DFT results

When AlPS4 (aluminum thiophosphate) (I222, orthorhombic) is calculated with rev-vdW-DF2, the energy difference ΔE with respect to the I-4 phase is 12.95 meV atom⁻¹.
We ran PET-OMat-S (machine-learned potential) on stannite-type CZTS and found that its energy difference ΔE with respect to the I-4 phase is 1.36 meV atom⁻¹.